DFT results

Chevrel-phase BaMo6Se8 was studied in DFT-r2SCAN, where its first-neighbor distance r(Mo–Se) equals 2.51 Å and its first-neighbor distance r(Ba–Se) equals 3.11 Å.
BaGa2GeSe6 (BGGSe) (C2/c, monoclinic) was studied in r²SCAN+rVV10, where its first-neighbor distance r(Ga–Se) equals 2.37 Å, its first-neighbor distance r(Ge–Se) equals 2.37 Å and its first-neighbor distance r(Ba–Se) equals 3.27 Å.
Y3Mg3Ag2Al (P-62m, hexagonal) was studied in DFT-r2SCAN, where its first-neighbor distance r(Mg–Al) equals 2.82 Å, its first-neighbor distance r(Mg–Ag) equals 2.95 Å and its first-neighbor distance r(Y–Ag) equals 3.12 Å.
YbIrGe (Pnma, orthorhombic) was studied in DFT-r2SCAN, where its first-neighbor distance r(Ir–Ge) equals 2.53 Å and its first-neighbor distance r(Yb–Ge) equals 2.96 Å.